Simulation summary

Formula & System & Method & Change in supercell dipole along the outward surface normal, from the pre-reaction surface to the post-reaction surface free of gaseous products [e Å] \\
\hline
β-Si$_{3}$N$_{4}$(0001) with surface group densities of 6.0 nm⁻² for NH$_{2}$ and 6.0 nm⁻² for NH & etch step (*N)2(*NH)Hf(NH2) + HCl(g) → (*N)2(*NH)HfCl + NH3(g) (HCl replacing NH2; Hf in place of the reacting Si atom; the site also has a dative bond to *NH), 1.50 nm² surface cell & r2SCAN+rVV10 & -0.38 \\
hydrogen-passivated Ge(100)-2×1 surface with one hydrogen atom on each dimer atom & etch step (*Ge)2GeI2 → the surface without it + GeI2(g) (GeI2 leaving; once the site has reacted with 1 HI), 1.28 nm² surface cell & r2SCAN+rVV10 & 0.13 \\